Calculated properties

When monoclinic AlIn4As2Sb3 (Cm) is calculated with vdW-DF2 (remark: doubtful: it includes the strain energy of another functional's geometry), the enthalpy of formation is -0.1 eV atom⁻¹. When orthorhombic CsGaBr4 (cesium tetrabromogallate) (Pnma) is calculated with HSE06 hybrid DFT, the enthalpy of formation is -1.4 eV atom⁻¹.